Computed values

With LDA, we obtain for Bi2 La1 Y1(11-20) [R-3m, rhombohedral] (9.1 Å film) a near-Fermi-level density of states (DOS, window half-width ≈ 0.2 eV) of 0.273 states/eV per atom. Calculations on Al2 As3 In4 P3 [R3, rhombohedral] with BEEF-vdW yield a calculated widest band gap in the vicinity of the Fermi level of 0.657 eV and a calculated E_gap (HOMO-LUMO) of 0.657 eV. With HSE06, we obtain for the Cl_S defect (site 2 of 3) in Cu1 Ge1 S7 Y3 [P63, hexagonal] (1 in 28) a calculated widest band gap in the vicinity of the Fermi level of 1.147 eV, a calculated E_gap (HOMO-LUMO) of 1.133 eV, a net spin magnetisation per cell of 1 μB and a highest spin moment of any atom of 0.236 μB. Experimentally, undoped Cu1 Ge1 S7 Y3 (hexagonal, P63) has a band gap of 2.12 eV (approximate). Calculations on Au1 Sb1 Te1(110) [C2/c, monoclinic] (8.4 Å film) with HSE06 yield a calculated direct band gap of 1.011 eV. With r2SCAN+SOC, we obtain for Ba1 Sb2 Th1(11-20) [R-3m, rhombohedral] (11.5 Å film) an ionization energy of 3.45 eV. Calculations on La3Y5O12 [Pm] with HSE06 yield a mean bond length at the Y site for 7-fold coordination of 2.395 Å and a mean bond length at the La site for 7-fold coordination of 2.495 Å. Calculations on the (010) surface of AgOF [C2/m] (9.6 Å film) with LDA yield an E_vac − E_CBM of 5.73 eV. Calculations on the La_Sc defect in Bi1 P1 Sc2 [R-3m, rhombohedral] (1 in 14) with optB88-vdW yield a near-Fermi-level density of states (DOS, window half-width ≈ 0.4 eV) of 0.397 states/eV per atom. Calculations on a two-dimensional structure of Ni1 O8 Pt3 [R-3m, rhombohedral] (1 layer) with r2SCAN+rVV10 yield an energy of cleavage of 0.41 J m⁻². With PBEsol, we obtain for the Al_Au^× defect in Al6 Au1 Ge4 La2 [R-3m, rhombohedral] (52-atom cell, from the pure elements) (remark: doubtful) an energy of formation of 2.50 eV. Calculations on Pd3 Ti4 V1(110) [P4/mmm, tetragonal] (6.1 Å film) with HSE12 yield a near-Fermi-level density of states (DOS, window half-width ≈ 0.2 eV) of 0.562 states/eV per atom. With LDA, we obtain for Sn3Si5 [I-42m] a calculated widest band gap in the vicinity of the Fermi level of 0.507 eV and a calculated E_gap (HOMO-LUMO) of 0.507 eV. Calculations on the Sn_Al defect (next to 6 Al and 6 Cu) in Al4 Cu3 [R-3m, rhombohedral] (2.78% Sn) with LDA yield a near-Fermi-level density of states (DOS, window half-width ≈ 0.4 eV) of 0.327 states/eV per atom. Calculations on a sheet of ZnTeMoO6 [P21212] (2 layers) with sX-LDA yield an E_vac − E_CBM of 5.03 eV. Calculations on Al1 Sc2 Y1(110) [P4mm, tetragonal] (11.7 Å film) with HSEsol yield a near-Fermi-level density of states (DOS, window half-width ≈ 0.2 eV) of 0.890 states/eV per atom. With r2SCAN, we obtain for the Nb_Sc defect (8-fold site) in Sc5 Si3 [P63/mcm, hexagonal] (1 in 30) a lattice constant a of 7.879 Å, a unit-cell parameter c of 5.801 Å, a doped-site bond distance d_avg, averaged over the 8 nearest neighbours of 2.781 Å and a volume change per atom of -0.767 %.